DFT results

According to LAK ΔSCF on r²SCAN geometries, a metal with a share of the trapped electrons at an O vacancy (charge 0) in a-InGaZnO$_{4}$ cooled at a rate of 3 × 10¹² K/s (remark: not checked against measurements; a learned potential made the glass; some sites may ionize in a larger cell; some sites include a lasting rearrangement of the glass) has a core-level Zn 2p binding-energy shift (relative to its element's mean in the defect-free film, mean over 11 sites where that is Zn) of -0.11 eV, a core-level Zn 2p binding-energy shift (relative to its element's mean in the defect-free film, lowest of 11 sites where that is Zn) of -0.48 eV, a core-level Zn 2p binding-energy shift (relative to its element's mean in the defect-free film, highest of 11 sites where that is Zn) of 0.22 eV and a scatter (1σ) of the core-level Zn 2p binding-energy shift (over 11 sites where that is Zn) of 0.26 eV.

According to r²SCAN ΔSCF, a Zn atom (neighbours O at 1.91, 2.00, 2.07 and 2.41 Å; H at 1.65 Å; nearest metal Zn at 2.86 Å; 1.65 Å from the defect) at an O vacancy holding one H (charge -1; as H on metal; the missing O was bonded to 4 Zn; nearest metals Zn at 1.3 Å, Zn at 1.7 Å, Zn at 1.7 Å, Zn at 2.8 Å and In at 3.3 Å) in amorphous InZnO_x (In/Zn = 1/3) (remark: not checked against measurements; a learned potential made the glass; it may ionize in a larger cell; metals trap two of the electrons, and in HSE06 such forms are almost never as stable as charge +1; includes a lasting rearrangement of the glass; without the cell's charged background, about 0.2 eV higher per unit of positive charge) has a core-level Zn 2p binding-energy shift (relative to its element's mean in the defect-free film) of -0.25 eV.